First-principles data

Within HSE06 (relaxed in HSE06), H interstitial in amorphous In-Zn-O (In:Zn = 5:1) (realization no. 3 of the 174-atom cell) (remark: a learned potential made the glass; the activation energy is too high, to judge by measurements; corrected for the glass's own relaxation) is found to have a percolation barrier for migration, referenced to the deepest site, charge +1 of 1.22 eV. Within r2SCAN, O vacancy in a-InGaZnO4 (quench rate 3 K/ps) (realization no. 7 of the 168-atom cell) (remark: a learned potential made the glass; not checked against measurements; the highest saddle's energy is only estimated) is found to have a percolation barrier for migration, referenced to the deepest site, charge +2 of 1.26 eV. Within HSE06 (relaxed in HSE06), H interstitial in amorphous In-Ga-O (In:Ga = 1:5) (realization no. 4 of the 180-atom cell) (remark: a learned potential made the glass; the activation energy is too high, to judge by measurements) is found to have a percolation barrier for migration, referenced to the deepest site, charge +1 of 1.43 eV. amorphous indium gallium zinc oxide (In:Ga:Zn = 2:1:3 in atomic ratio) with interstitial hydrogen (realization no. 6 of the 162-atom cell) was studied in HSE06 (remark: a learned potential made the glass; the activation energy is too high, to judge by measurements), where its percolation barrier for migration, referenced to the deepest site, charge +1 equals 1.50 eV. amorphous indium tin zinc oxide (In:Sn:Zn = 3:1:2 in atomic ratio) with interstitial hydrogen (realization no. 4 of the 145-atom cell) was studied in r2SCAN (remark: a learned potential made the glass; the activation energy is too high, to judge by measurements), where its percolation barrier for migration, referenced to the deepest site, charge +1 equals 1.06 eV. oxygen vacancy in 5:1:6 amorphous In-Ga-Zn oxide (In:Ga:Zn cation ratio) (realization no. 7 of the 162-atom cell) was studied in HSE06 (relaxed in HSE06) (remark: a learned potential made the glass; not checked against measurements; the highest saddle's energy is only estimated; corrected for the glass's own relaxation), where its percolation barrier for migration, referenced to the deepest site, charge +2 equals 1.29 eV. oxygen vacancy in 5:1:3 amorphous In-Ga-Zn oxide (In:Ga:Zn cation ratio) (realization no. 3 of the 168-atom cell) was studied in HISS (remark: a learned potential made the glass; not checked against measurements), where its percolation barrier for migration, referenced to the deepest site, charge +2 equals 1.71 eV. oxygen vacancy in 1:1:4 amorphous In-Ga-Zn oxide (In:Ga:Zn cation ratio) (realization no. 2 of the 156-atom cell) was studied in HISS (remark: a learned potential made the glass; not checked against measurements; corrected for the glass's own relaxation), where its percolation barrier for migration, referenced to the deepest site, charge +2 equals 1.78 eV.